First-principles data

We ran PBEsol ΔSCF on r²SCAN+rVV10 geometries on a V atom (in Cl3V; bonded to 3 Cl, and to 2 O of the surface) of the adsorbed product of the step O-H* + VCl4 → O-VCl3* + HCl on α-cristobalite SiO2(101) with 4.9 single silanols per nm² (coverage 0.61 per nm²) (remark: not checked against measurements; the product may have lower forms; less sure, as electrons probably drifted into a level that the hole pulls down; about the mean of a spin-split line; less sure for a transition metal in a compound) and found that its core-level V 2p3/2 binding-energy shift (relative to V bonded to O and 3 Cl in gaseous VOCl3) is -1.83 eV.